Formula; Case; Functional; Remark; Electron barrier (interface that the polarization points away from) [eV]; Electron barrier (interface that the polarization points toward) [eV]; Hole barrier (interface that the polarization points away from) [eV]; Hole barrier (interface that the polarization points toward) [eV]
ferroelectric orthorhombic (Pca2_1) ZrO2(111) sandwiched between short-circuited Au(111) electrodes; monodomain ferroelectric 6 cation layers thick, fcc Au strained to be commensurate with it, sharp interfaces, zero of polarization at cubic fluorite; PBEsol with a finer k-mesh on r2SCAN+rVV10 geometries; "the same calculation in HSE06 missed its lab check; the electrode is strained by up to 6.8%; an electrode reconstructed"; 1.88; 1.59; 1.97; 2.26